{"compound": "P at the In site near the interface of pseudomorphic In0.5Ga0.5As on an InP(001) substrate", "system": "3.8 Å inside the InP layer from interface no. 1, 4-fold P coordination", "method": "DFT-HSE06", "remark": "one site in one model; this method missed its lab check", "isotropic P-31 hyperfine coupling of the atom with the most spin (charge state +1) [MHz]": 778.9}